Calculated properties

## ZnTe (F-43m), C on Te's site, charge -2, no free-carrier scattering
PBEsol (partly with r2SCAN force constants) + T-matrix and Boltzmann transport results
remark: the same calculation in r2SCAN missed its lab check on dopants that give free carriers; the defect's scattering is probably a little low
lattice thermal conductivity at 300 K (1e17 defects/cm³): 21.6 W/(m K)
lattice thermal conductivity at 300 K (1e18 defects/cm³): 21.5 W/(m K)
lattice thermal conductivity at 300 K (1e19 defects/cm³): 20.2 W/(m K)
lattice thermal conductivity at 300 K (1e20 defects/cm³): 13.7 W/(m K)
lattice thermal conductivity at 300 K (1e21 defects/cm³): 4.94 W/(m K)

## slab of Al0.25Ga0.75N with Si3N4-covered polar faces, N atom (bonded to 4 Si at 1.75 to 1.99 Å; 2.8 Å from the defect's centre; 4.2 Å into the amorphous Si3N4 from the interface at the N face (000-1) of Al0.25Ga0.75N) at interstitial H (charge +1; 4.7 Å into the amorphous Si3N4 from the interface at the N face (000-1) of Al0.25Ga0.75N) in a stack
PBEsol ΔSCF on HSE06 geometries results
remark: atoms' shifts narrowly missed their lab check; one small model of the interface
core-level N 1s binding-energy shift (relative to the same atom without the defect): 1.96 eV
initial-state part of the N 1s shift (relative to the same atom without the defect): 2.17 eV
final-state (screening) part of the N 1s shift (relative to the same atom without the defect): -0.21 eV

## Rh(acac)(CO)2 adsorbed on Rh(111) precovered with 11.4 Al per nm², 1.57 nm² cell, acac: acetylacetonate
rev-vdW-DF2 results
remark: this method missed its lab check on clean surfaces; the surface itself rearranges; a bond is so stretched that an adsorbate may be little more than its pieces; it may split as it lands; the layer has a lower arrangement that the search missed; the search may have missed a lower arrangement of the layer
adsorption energy (negative if bound): -4.15 eV

## monoclinic zirconia (P2_1/c), Zr-site Sc, net spin 1 μB at charge 0 and 0 μB at charge -1
HSE06 results
remark: the same atoms are lower as another defect; the host itself traps this carrier about as well
transition level above valence band (0/-1): 0.62 eV
transition level below conduction band (0/-1): 4.67 eV

## SiH2CH3/RhSi(011) (MnP-type, b < a < c setting, Si-terminated) with 8.8 Cl/nm² preadsorbed, 1.58 nm² cell
rev-vdW-DF2 results
shortest bond from adsorbate Si to surface Rh: 2.46 Å
shortest bond from adsorbate Si to surface Si: 2.84 Å
shortest bond from adsorbate H to surface Rh: 1.67 Å
longest C-H bond length within the adsorbate: 1.10 Å
C-Si bond length within the adsorbate: 1.87 Å
longest Si-H bond length within the adsorbate: 1.70 Å

## amorphous InZnO_x (In/Zn = 5/1), O atom (bonded to 3 In and 1 Zn; 3.41 Å from the defect) at interstitial H (charge -1; as a hydroxyl; nearest metals In at 2.6 Å, In at 2.6 Å, In at 2.7 Å, Zn at 2.9 Å and In at 2.9 Å)
LAK on r2SCAN geometries results
remark: such values missed their lab check; a learned potential made the glass; it may ionize in a larger cell; metals trap two of the electrons, and in HSE06 such forms are almost never as stable as charge +1; includes a lasting rearrangement of the glass
quadrupole coupling C_Q of ¹⁷O: 2.73 MHz

## gas-phase ion-pair formation e⁻ + Sb(OH)(OiPr)2 → Sb(OH)(OiPr)⁻ + OiPr⁺ (rearranged) + e⁻
B2GP-PLYP-D3(BJ)//ωB97X-D3(BJ) results
remark: not checked against measurements
thermochemical threshold energy at 0 K: 7.91 eV

## amorphous GaZnO_x (Ga/Zn = 2/1), Zn atom (bonded to 4 O; 3.96 Å from the defect) at an O vacancy (charge +2; the missing O was bonded to 2 Ga and 1 Zn; nearest metals Zn at 2.2 Å, Ga at 2.7 Å, Ga at 3.3 Å, Ga at 3.5 Å and Zn at 3.5 Å)
HSE06 on r2SCAN geometries results
remark: such values missed their lab check; a learned potential made the glass; the sign means little, as η is near 1
quadrupole coupling C_Q of ⁶⁷Zn: 29.7 MHz

## gaseous InH2(PH3), name: dihydrido(phosphine)indium
binary-encounter-Bethe (BEB) theory on G0W0 levels//ωB97X-D3(BJ) results
remark: not checked against measurements
total electron-impact ionization cross section at 8 eV: 0.344 Å²
total electron-impact ionization cross section at 10 eV: 0.863 Å²
total electron-impact ionization cross section at 12 eV: 1.76 Å²
total electron-impact ionization cross section at 15 eV: 3.18 Å²
total electron-impact ionization cross section at 20 eV: 5.69 Å²
total electron-impact ionization cross section at 30 eV: 8.73 Å²

## B on Si's site with added H near the interface of pseudomorphic Si0.75Ge0.25 on Si(001), 7.5 Å into the Si from interface 1
HISS results
remark: one site in one model; not checked against measurements
binding energy (positive if bound) relative to a free H atom (Fermi level at the VBM of Si0.75Ge0.25): 2.27 eV
binding energy (positive if bound) relative to a free H atom (Fermi level at mid-gap of Si0.75Ge0.25): 1.69 eV
binding energy (positive if bound) relative to a free H atom (Fermi level at the CBM of Si0.75Ge0.25): 1.10 eV

## silicon (Si), Co interstitial, charge 0, spin 1/2, about D3d symmetry, nucleus: Si with 4 Si at 2.35 to 2.36 Å, 3.55 Å from the atom with the most spin, mean of 6 alike
PBEsol on HSE06 geometries results
remark: not HSE06's ground state; another electronic state than HSE06's; not a gapped ground state in this method; the isotropic part lacks core polarization
isotropic ²⁹Si hyperfine coupling a: 5.05 MHz
axial ²⁹Si hyperfine coupling b (A∥ = a + 2b): -0.23 MHz

## Si/Ti-terminated TiSi(210) with one Si atom 5.0 Å below the surface replaced by Pt, axes b < c < a
r2SCAN+rVV10 on rescaled rev-vdW-DF2 geometries results
remark: the same calculation in rev-vdW-DF2 missed its lab check on pure metals
substitution energy (Pt taken from solid Pt, Si returned to solid Si): 0.42 eV

## F on O's site in amorphous In-Ga oxide (In:Ga = 1:1), at an O site originally bonded to Ga at 1.85 Å, Ga at 1.88 Å, Ga at 2.04 Å
r²SCAN results
remark: a learned potential made the glass; not checked against measurements; one site in one model; includes a lasting rearrangement of the glass
Fermi level, counted upwards from the conduction band minimum, at which the ion takes two electrons and parts into a neutral O vacancy and a distant ion (charge +1): 1.03 eV

## a regular O atom near the interface of amorphous Al2O3 on ZnO(11-20), 5.3 Å into the amorphous Al2O3 from interface 2, total charge +1, reaction: among the atoms of O-H, a step that breaks O-Al, Al-O, Al-O, Al-O and O-H and forms O-H, Al-O, Al-O, Al-O, Al-O and Al-O
HSE06 results
remark: one path at one site in one model; a more direct path may be much lower; HSE06 and r2SCAN have different tops; not checked against measurements
forward barrier: 1.35 eV
reverse barrier: 0.12 eV

## the gas-phase dissociative electron attachment e⁻ + Cu(OH)(iPr-amd) → Cu(OH) + iPr-amd⁻, iPr-amd: N,N'-diisopropylacetamidinato
PBE0-D3(BJ)//ωB97X-D3(BJ) results
remark: not checked against measurements
thermochemical threshold energy at 0 K: 1.11 eV

## vapor-phase ligand metathesis of WOF4 with SiH2Cl2 giving WH(O)F3 and SiHCl2F
transition-state theory with Eckart tunneling on ωB97M-V//ωB97X-D3(BJ) (ωB97X-V for some structures) results
remark: not checked against measurements
log10 of the reaction probability per collision (100 °C, high-pressure limit): -15.8
log10 of the reaction probability per collision (200 °C, high-pressure limit): -13.6
log10 of the reaction probability per collision (300 °C, high-pressure limit): -12.2
log10 of the reaction probability per collision (400 °C, high-pressure limit): -11.2

## V_O in amorphous In-Ga-Zn-O (In:Ga:Zn = 2:3:1 at. ratio), 174-atom sample no. 8
HISS + transition-state theory with r2SCAN prefactors results
remark: a learned potential made the glass; not checked against measurements; corrected for the glass's own relaxation
log10 of the defect's diffusivity in cm²/s (at 100 °C, Fermi level at the conduction band minimum, with trapping at charge 0): -24.0
log10 of the defect's diffusivity in cm²/s (at 200 °C, Fermi level at the conduction band minimum, with trapping at charge 0): -18.9
log10 of the defect's diffusivity in cm²/s (at 300 °C, Fermi level at the conduction band minimum, with trapping at charge 0): -15.5
log10 of the defect's diffusivity in cm²/s (at 400 °C, Fermi level at the conduction band minimum, with trapping at charge 0): -13.2

## F-exchanged α-quartz SiO2(0001) (9.7 geminal silanols per nm², 6.3 OH→F exchanges per nm²), one impact of a neutral 25 eV Ar atom, incident along the normal, aimed at a point 0.1 Å from the highest Si atom, on a line that passes 1.10 Å from F 0.1 Å above the top and 1.50 Å from O 0.4 Å below the top, slab at 0 K, at the moment of the greatest force on the projectile
RPBE on r2SCAN geometries results
remark: not checked against measurements; one trajectory, not a mean
potential energy (relative to the slab at rest and the projectile far away): 9.47 eV

## single GaSe-type AlSe layer on a single PtSe2 layer in parallel orientation and AbC BccB registry, sites lettered from the bottom, anions in capitals, strained to a common lattice
LDA results
remark: not checked against measurements
valence band maximum relative to the vacuum above: -5.485 eV
conduction band minimum relative to the vacuum above: -4.312 eV

## ordered Mg0.125Zn0.875Se (F-43m), Zn-site Cr, an ordered alloy, on the 4b site with 4 Se neighbours at a mean 2.47 Å
r2SCAN with HSE06 band edges results
remark: this method missed its lab check
lowest stable charge: -1 e

## cubic diamond (carbon), Ni substitutional, charge 0, spin 1, about C3v symmetry, nucleus: C with 4 C at 1.53 to 1.55 Å, 3.85 Å from the atom with the most spin, mean of 3 alike
PBEsol on HSE06 geometries results
isotropic ¹³C hyperfine coupling a: 7.02 MHz
axial ¹³C hyperfine coupling b (A∥ = a + 2b): 1.19 MHz
net spin on the atom (in its Voronoi cell): 0.017 electrons

## TaC (Fm-3m), free-standing 0.47 nm thick (110) film, 3 atomic layers
PBEsol on rescaled r2SCAN geometries results
remark: this method missed its lab check on elements' work functions
work function: 4.32 eV

## Nb2N (P-31m), C migration by the interstitial mechanism, at rest C takes a site of N and pushes that atom out, at the highest saddle for diffusion within the (001) plane, C next to 6 Nb
r²SCAN results
remark: rough, from a coarse k-mesh
relaxation volume: 5.9 Å³

## amorphous In-Ga-Zn oxide (In:Ga:Zn = 1:4:1), O atom (bonded to 3 Ga; 3.78 Å from the defect) at interstitial H (charge +1; as a hydroxyl; nearest metals Ga at 2.3 Å, Zn at 2.4 Å, Zn at 2.4 Å, Ga at 2.7 Å and Ga at 3.0 Å)
HSE06 on r2SCAN geometries results
remark: such values missed their lab check; a learned potential made the glass
quadrupole coupling C_Q of ¹⁷O: 6.32 MHz